First-principles data

HSEsol run on Ti₁₇Sn (Pmmm, No. 47), middle one of the dopant pairs (remark: doubtful: it includes the strain energy of another functional's geometry) finished: interaction energy of the pair (negative for attraction) = 0.011 eV
DFT (PBEsol) run on Zn₈AgSe₉ (R3m, No. 160), long dopant–dopant distance finished: interaction energy of the pair (negative for attraction) = -0.105 eV
TM run on Cu₂As₂ClF₉ (P1, No. 1), middle one of the dopant pairs (remark: not the ground state; doubtful: it includes the strain energy of another functional's geometry) finished: interaction energy of the pair (negative for attraction) = -0.478 eV
HSE06 hybrid DFT run on Mg2CuPt11Ga2 (I4mm), middle pair (remark: doubtful: it includes the strain energy of another functional's geometry) finished: interaction energy of the pair (negative for attraction) = -0.441 eV
r2SCAN meta-GGA run on In₅SnSe₆ (Cm, No. 8), middle one of the dopant pairs (remark: doubtful) finished: interaction energy of the pair (negative for attraction) = -0.184 eV
MACE-MPA-0 (machine-learned potential) run on Hf₂Zr₁₆Zn₃N₃ (P1, No. 1), middle one of the dopant pairs finished: interaction energy of the pair (negative for attraction) = -0.001 eV
r2SCAN meta-GGA run on Hf2Zr5TaON7 (P1), middle pair (remark: doubtful: the reference from which the result counts may be unsound) finished: interaction energy of the pair (negative for attraction) = 0.162 eV
HSE06 hybrid DFT run on Ta8Nb2C7S (Cm), close pair (remark: doubtful: it includes the strain energy of another functional's geometry) finished: interaction energy of the pair (negative for attraction) = -0.606 eV
r2SCAN meta-GGA run on Rb₄Sn₂Te₉I (Cm, No. 8), dopants on nearby sites (remark: doubtful) finished: interaction energy of the pair (negative for attraction) = -0.210 eV
BEEF-vdW run on TiSn3SAsSe6 (Cm), far pair (remark: doubtful: it includes the strain energy of another functional's geometry) finished: interaction energy of the pair (negative for attraction) = 0.018 eV
PET-MAD-S 1.6 (machine-learned potential) run on AlGe₁₃C₂ (Cm, No. 8), middle one of the dopant pairs finished: interaction energy of the pair (negative for attraction) = 0.062 eV
r2SCAN meta-GGA run on Ga₃Al₂B₁₀P₁₅ (P1, No. 1), dopants on nearby sites (remark: doubtful: the reference from which the result counts may be unsound) finished: interaction energy of the pair (negative for attraction) = 0.138 eV
r2SCAN meta-GGA run on Ti₁₁PdIr₄ (Cc, No. 9), long dopant–dopant distance (remark: doubtful: the cell, or its vacuum, may be too small for this result) finished: interaction energy of the pair (negative for attraction) = 0.206 eV
PET-OMat-S (machine-learned potential) run on Ba4Sr2O5N (C2), close pair (remark: doubtful: the cell, or its vacuum, may be too small for this result) finished: interaction energy of the pair (negative for attraction) = -0.063 eV
PBEsol+D3(BJ) run on MgZn₃Sn₂SO₇ (Cm, No. 8), middle one of the dopant pairs (remark: doubtful: it includes the strain energy of another functional's geometry) finished: interaction energy of the pair (negative for attraction) = -0.777 eV
r2SCAN meta-GGA run on Pt₆Te₇I (Cm, No. 8), dopants on nearby sites (remark: doubtful: the reference from which the result counts may be unsound) finished: interaction energy of the pair (negative for attraction) = -0.110 eV
BEEF-vdW run on YFe₄P₁₀Se₂ (Imm2, No. 44), dopants on nearby sites (remark: doubtful: it includes the strain energy of another functional's geometry) finished: interaction energy of the pair (negative for attraction) = 0.709 eV
r2SCAN meta-GGA run on Ta₂Mo₂Si₂BC₅ (Cm, No. 8), dopants on nearby sites (remark: doubtful: the cells may differ in a second way, such as a distortion that only some of them made, so their differences needn't come from the stated change) finished: interaction energy of the pair (negative for attraction) = -5.715 eV
r2SCAN meta-GGA run on Hf7TiIr4 (Imma), middle pair (remark: doubtful: the cells may differ in a second way, such as a distortion that only some of them made, so their differences needn't come from the stated change) finished: interaction energy of the pair (negative for attraction) = -0.036 eV
DFT (PBEsol) run on Y₃CuSnSeS₆ (P1, No. 1), dopants on nearby sites finished: interaction energy of the pair (negative for attraction) = -0.174 eV
r2SCAN+D3(BJ)-ATM run on Ga₈As₅SeSb₂ (P1, No. 1), dopants on nearby sites (remark: doubtful: it includes the strain energy of another functional's geometry) finished: interaction energy of the pair (negative for attraction) = 0.167 eV
HSE06 hybrid DFT run on Pt14BiSi20 (P1), far pair (remark: doubtful: it includes the strain energy of another functional's geometry) finished: interaction energy of the pair (negative for attraction) = -0.119 eV
rMS-RPBEl run on Mg₇AuC₁₂ (Cm, No. 8), long dopant–dopant distance (remark: doubtful: it includes the strain energy of another functional's geometry) finished: interaction energy of the pair (negative for attraction) = -1.035 eV
PET-OMAD-S (machine-learned potential) run on LiSn₇Se₈ (I4/mmm, No. 139), long dopant–dopant distance finished: interaction energy of the pair (negative for attraction) = 0.103 eV